DFT results

[r2SCAN+rVV10] CHF3 adsorbed on hydroxylated α-Al2O3(0001) with 15.3 × 10¹⁴ bridging OH per cm², coverage 0.73 per nm², intact: substrate deformation energy E_def,sub = 0.06 eV, adsorbate distortion energy = 0.01 eV, interaction energy of the deformed adsorbate and surface = -0.48 eV, non-local dispersion part of the adsorption energy = -0.16 eV, zero-point energy change upon adsorption (ΔZPE) = 0.02 eV, highest harmonic vibrational frequency of the adsorbate = 3145 cm⁻¹
[ωB97M-V//ωB97X-D3(BJ)] e + InCl2I → Cl + InClI+ + 2e (dissociative ionization, gas phase) (remark: not checked against measurements): thermodynamic energy threshold E_thr at 0 K = 11.37 eV